Q: What does MS1 give for a neutral Al-site vacancy (VAl) in GaAlSSe2 (Cc, #9) (30-atom cell)?
A: The M_tot per cell is 1 μ_B and the largest local spin magnetic moment μ_spin is 0.326 μ_B.

Task: estimate the HSE06 result for Au3Zn2Cu6 (C2/m).
Answer: electronic density of states near the Fermi level (within about 0.4 eV) 0.220 states/eV per atom and mixing energy relative to Au3Cu8 and Au3Zn8 in the C2/m structure -48.34 meV/atom

Task: estimate the r²SCAN result for Nb2VMo (F-43m, #216).
Answer: electronic density of states near the Fermi level (within about 0.4 eV) 1.168 states/eV per atom

Q: What does r²SCAN give for Cs7KCd4Pb4 (P1, #1) (far pair)?
A: The defect pairing energy (negative when pairing is favourable) is -0.018 eV.